First-principles data

an isolated pair of neutral Cr and Te atoms, lowest electronic state found, head-on collision, by centre-of-mass energy by scalar-relativistic MP2 (remark: not checked against measurements) -> minimum approach distance at an energy of 1 eV 1.933 Å, minimum approach distance at an energy of 3 eV 1.837 Å, minimum approach distance at an energy of 10 eV 1.645 Å, minimum approach distance at an energy of 30 eV 1.409 Å, minimum approach distance at an energy of 100 eV 1.123 Å
isolated system of one neutral titanium atom and one neutral arsenic atom, lowest-energy electronic solution found, head-on encounter, energy as ECM by scalar-relativistic CCSD(T) (remark: not checked against measurements; less sure, as one determinant describes the pair poorly) -> minimum approach distance at an energy of 1 eV 1.786 Å, minimum approach distance at an energy of 3 eV 1.697 Å, minimum approach distance at an energy of 10 eV 1.523 Å, minimum approach distance at an energy of 30 eV 1.291 Å
isolated system of one neutral copper atom and one neutral krypton atom, lowest-energy electronic solution found, head-on encounter, energy as ECM by scalar-relativistic PBE0 (remark: not checked against measurements) -> minimum approach distance at an energy of 1 eV 2.060 Å, minimum approach distance at an energy of 3 eV 1.806 Å, minimum approach distance at an energy of 10 eV 1.537 Å, minimum approach distance at an energy of 30 eV 1.289 Å, minimum approach distance at an energy of 100 eV 1.019 Å, minimum approach distance at an energy of 300 eV 0.803 Å
isolated system of one neutral yttrium atom and one neutral rhodium atom, lowest-energy electronic solution found, head-on encounter, energy as ECM by scalar-relativistic r2SCAN (remark: not checked against measurements) -> minimum approach distance at an energy of 1000 eV 0.670 Å, minimum approach distance at an energy of 3000 eV 0.475 Å
isolated system of one neutral beryllium atom and one neutral sulfur atom, lowest-energy electronic solution found, head-on encounter, energy as ECM by scalar-relativistic ωB97M-V (remark: not checked against measurements) -> minimum approach distance at an energy of 1000 eV 0.2571 Å, minimum approach distance at an energy of 3000 eV 0.1374 Å
isolated system of one neutral aluminum atom and one neutral gold atom, lowest-energy electronic solution found, head-on encounter, energy as ECM by scalar-relativistic PBE0 (remark: not checked against measurements) -> minimum approach distance at an energy of 1 eV 1.752 Å, minimum approach distance at an energy of 3 eV 1.675 Å, minimum approach distance at an energy of 10 eV 1.513 Å, minimum approach distance at an energy of 30 eV 1.303 Å, minimum approach distance at an energy of 100 eV 1.045 Å, minimum approach distance at an energy of 300 eV 0.804 Å
an isolated pair of neutral Al and Sb atoms, lowest electronic state found, head-on collision, by centre-of-mass energy by scalar-relativistic Hartree-Fock (remark: not checked against measurements) -> minimum approach distance at an energy of 1 eV 2.103 Å, minimum approach distance at an energy of 3 eV 1.933 Å, minimum approach distance at an energy of 10 eV 1.649 Å, minimum approach distance at an energy of 30 eV 1.343 Å, minimum approach distance at an energy of 100 eV 1.028 Å, minimum approach distance at an energy of 300 eV 0.790 Å
isolated system of one neutral lithium atom and one neutral nitrogen atom, lowest-energy electronic solution found, head-on encounter, energy as ECM by scalar-relativistic MP2 (remark: not checked against measurements) -> minimum approach distance at an energy of 1000 eV 0.146 Å, minimum approach distance at an energy of 3000 eV 0.0683 Å